Computed values

formula & space group & system & theory & result \\
\hline
Al6SbAs5 & R3 & - & DFT (r2SCAN) & elastic constant C13 32.63 GPa; elastic constant C33 153.3 GPa; elastic constant C44 33.66 GPa; Poisson's ratio (Hill average) 0.258; Vickers hardness (empirical estimate) 6.256 GPa; longitudinal speed of sound in a polycrystal 5.771 km/s \\
Cr4BC & I422 & +0.8% biaxial strain in the (001) plane & LDA (VWN) & computed band gap 0.00 eV \\
GaAuSe2 & P-4m2 & - & PBEsol+D3(BJ) & energy of formation -0.19 eV per atom \\
Sr3MgFe2O9 & P-3m1 & -3% biaxial strain in the (0001) plane & SOGGA11 & computed band gap 0.50 eV \\